Calculated properties

HSE06 hybrid DFT gives the scandium(III) telluride(0001) surface (R-3c) (13.2 Å thin film) an average nearest-neighbour interatomic distance of 2.873 Å, a geometric slab thickness excluding atomic radii of 10.09 Å and a min. internuclear distance of 2.832 Å. r2SCAN meta-GGA gives the IrAsTe(100) surface (Pmn21) (13.8 Å thin film) an average nearest-neighbour interatomic distance of 2.481 Å, a geometric slab thickness excluding atomic radii of 12.24 Å and a min. internuclear distance of 2.353 Å. HSE06 hybrid DFT predicts that the YBaNO(110) surface (Pca21) (10.9 Å thin film) has an average nearest-neighbour interatomic distance of 2.304 Å, a geometric slab thickness excluding atomic radii of 10.16 Å and a min. internuclear distance of 2.168 Å. HSE06 hybrid DFT predicts that the strontium hexafluorogermanate(001) surface (Fm-3m) (12.6 Å thin film) has an average nearest-neighbour interatomic distance of 1.867 Å, a geometric slab thickness excluding atomic radii of 11.98 Å and a min. internuclear distance of 1.736 Å. r2SCAN meta-GGA gives the Sn2In3RhSr3(10-10) surface (P-62m) (6.7 Å thin film) an average nearest-neighbour interatomic distance of 3.029 Å, a geometric slab thickness excluding atomic radii of 5.356 Å and a min. internuclear distance of 2.955 Å. r2SCAN meta-GGA predicts that the AgPd2V(110) surface (P4/mmm) (5.9 Å thin film) has an average nearest-neighbour interatomic distance of 2.622 Å, a geometric slab thickness excluding atomic radii of 4.150 Å and a min. internuclear distance of 2.504 Å. HSE06 hybrid DFT gives the ZnMg3O4(100) surface (Imm2) (8.7 Å thin film) an average nearest-neighbour interatomic distance of 1.974 Å, a geometric slab thickness excluding atomic radii of 7.029 Å and a min. internuclear distance of 1.934 Å. r2SCAN meta-GGA gives the Ir4Sc2Mg2B(101) surface (I4/mmm) (9.4 Å thin film) an average nearest-neighbour interatomic distance of 2.277 Å, a geometric slab thickness excluding atomic radii of 8.479 Å and a min. internuclear distance of 2.055 Å. r2SCAN meta-GGA gives the Pb2Lu(100) surface (I4/mmm) (9.6 Å thin film) an average nearest-neighbour interatomic distance of 3.216 Å, a geometric slab thickness excluding atomic radii of 7.624 Å and a min. internuclear distance of 3.132 Å. HSE06 hybrid DFT predicts that the strontium peroxide(100) surface (Immm) (14.7 Å thin film) has an average nearest-neighbour interatomic distance of 1.820 Å, a geometric slab thickness excluding atomic radii of 12.51 Å and a min. internuclear distance of 1.466 Å. r2SCAN meta-GGA predicts that the (110) surface of IrCoPtAl (P4mm) (7.8 Å film) has an average nearest-neighbour interatomic distance of 2.535 Å, a geometric slab thickness excluding atomic radii of 6.320 Å and a min. internuclear distance of 2.481 Å. r2SCAN meta-GGA predicts that the AlCuNiNb(110) surface (F-43m) (4.2 Å thin film) has an average nearest-neighbour interatomic distance of 2.490 Å, a geometric slab thickness excluding atomic radii of 2.870 Å and a min. internuclear distance of 2.378 Å.